Crystal  Case  Method  Remark  Mean threshold displacement energy for any lasting damage, over 6 random directions [eV]  Minimum displacement threshold energy over 10 directions tested, for any lasting defect [eV]  Mean TDE for producing a Frenkel pair of any atom, not only the struck one, over 6 random directions [eV]  Minimum Ed for Frenkel-pair formation over 10 recoil directions, any atom displaced [eV]
boron nitride  lattice N atom given an initial recoil energy, hexagonal BN structure, bonded to 3 B, 192-atom cell at 0 K, at r2SCAN+rVV10's lattice  r²SCAN molecular dynamics  not checked against measurements  25.7  23.7  25.7  23.7